Computed values

TaNbMo$_{8}$ (Cmmm), (001) biaxial strain, ε = +2% by DFT (PBEsol) (remark: without LO-TO splitting) => highest zone-center phonon frequency 262 cm-1
MgVO$_{3}$ (Cmcm), [001] axis strained uniaxially by -2% by PET-OMat-S+D3(BJ) (machine-learned potential) (remark: without LO-TO splitting) => highest zone-center phonon frequency 966 cm-1
In4Al2AsSb5 (P3m1), -1% biaxial strain in the (0001) plane by r2SCAN meta-GGA (remark: without LO-TO splitting) => highest zone-center phonon frequency 321 cm-1
RbKBaSrCl6 (R3) by PET-OMAD-S+D3(BJ) (machine-learned potential) (remark: without LO-TO splitting) => highest zone-center phonon frequency 231 cm-1